First-principles data

r2SCAN predicts that chlorine incorporated in place of oxygen in an amorphous oxide of In, Ga and Zn in the atomic ratio 10:1:1 (remark: a learned potential made the glass; not checked against measurements; a lower hop is often missed; one hop doesn't show how mobile it is) has a std. dev. over sites of the minimum single-hop Cl migration energy, charge state +1 of 0.87 eV.

DD-PBE0 predicts that interstitial oxygen in amorphous indium zinc oxide (In:Zn = 1:1) (remark: a learned potential made the glass; not checked against measurements; it may sooner change its charge at most sites; a lower hop is often missed) has a standard deviation over sites of the lowest single-hop barrier (charge 0, the O-O bond passes to another pair of O) of 0.13 eV.

HSE06 (relaxed in HSE06) predicts that interstitial fluorine in amorphous gallium zinc oxide (Ga:Zn = 1:1) (remark: a learned potential made the glass; not checked against measurements; a lower hop is often missed; one hop doesn't show how mobile it is) has a std. dev. over sites of the minimum single-hop F migration energy, charge state -1 of 0.47 eV.

HISS predicts that V_O in amorphous In-Al-O (In:Al = 2:1 at. ratio) (remark: a learned potential made the glass; not checked against measurements) has a standard deviation across sites of the minimum activation energy for a single vacancy jump, in the +2 charge state of 0.39 eV.

r2SCAN predicts that H_O (one H on an O site) in amorphous In-W-Zn oxide with In:W:Zn = 3:1:2 (remark: a learned potential made the glass; not checked against measurements) has a standard deviation among sites of the lowest single-hop barrier for hydrogen hopping from a metal to a hydroxyl, charge state +1 of 0.19 eV and a σ of the lowest single-hop Em over sites (H transfer from metal to metal, charge +1) of 0.38 eV.

DD-PBE0 gives V_O defect in amorphous In-Hf-Zn oxide, In/Hf/Zn = 3/1/2 (remark: a learned potential made the glass; not checked against measurements; in r2SCAN it would probably ionise first at most sites; a larger cell would probably lower r2SCAN's barrier at most sites) a standard deviation across sites of the minimum activation energy for a single vacancy jump, in the 0 charge state of 0.80 eV.

r2SCAN gives the F_O defect in a-In-Ga-O (In/Ga = 1/2) (remark: a learned potential made the glass; not checked against measurements; a lower hop is often missed; one hop doesn't show how mobile it is; the sites that gave a value needn't be typical) a std. dev. over sites of the minimum single-hop F migration energy, charge state +1 of 0.71 eV.

DD-PBE0 predicts that interstitial F in amorphous In-Ga-Zn oxide (In:Ga:Zn = 2:3:1) (remark: a learned potential made the glass; not checked against measurements; a lower hop is often missed; one hop doesn't show how mobile it is) has a std. dev. over sites of the minimum single-hop F migration energy, charge state -1 of 0.39 eV.

HISS gives interstitial H in a non-crystalline In-Si-Zn mixed oxide (In:Si:Zn = 3:1:2 by moles of metal) (remark: a learned potential made the glass; not checked against measurements; in r2SCAN it would probably ionise first at some sites) a σ of the lowest single-hop Em over sites (H transfer from metal to metal, charge -1) of 0.53 eV.

HSE06 predicts that a V_O+2H complex in a-InGaZnO (In:Ga:Zn = 1:1:4) (remark: a learned potential made the glass; not checked against measurements) has a standard deviation across sites of the minimum single-step activation energy for 2 M–H → M–H + OH (M = metal, q = 0) of 0.24 eV.

HSE06 (relaxed in HSE06) predicts that fluorine incorporated in place of oxygen in an amorphous oxide of In, Ga and Zn in the atomic ratio 4:1:1 (remark: a learned potential made the glass; not checked against measurements; a lower hop is often missed; one hop doesn't show how mobile it is) has a std. dev. over sites of the minimum single-hop F migration energy, charge state +1 of 0.56 eV.

HSE06 (relaxed in HSE06) predicts that V_O defect in amorphous Al-Sn-Zn oxide, Al/Sn/Zn = 1/2/4 (remark: a learned potential made the glass; not checked against measurements) has a standard deviation across sites of the minimum activation energy for a single vacancy jump, in the +2 charge state of 0.39 eV.